DFT results

At the HSE06 hybrid DFT level, monoclinic Cd2Hg3SeTe4 in No. 5 (remark: doubtful: it includes the strain energy of another functional's geometry) shows an excess enthalpy over a mechanical mixture of I-4 Cd5SeTe4 and I-4 Hg5SeTe4 of 0.823 meV per atom.
At the DFT (PBEsol) level, triclinic Cd4HgSeTe4 in No. 1 shows an excess enthalpy over a mechanical mixture of I-4 Cd5SeTe4 and I-4 Hg5SeTe4 of 3.694 meV per atom.